orthorhombic BiSbTe in Pnma
functional: r2SCAN+rVV10
Im ε_inter at ħω = 0.5 eV: 5.4
Im ε_inter at ħω = 0.75 eV: 12
Im ε_inter at ħω = 1 eV: 15
Im ε_inter at ħω = 1.25 eV: 31
Im ε_inter at ħω = 1.5 eV: 41
Im ε_inter at ħω = 2 eV: 29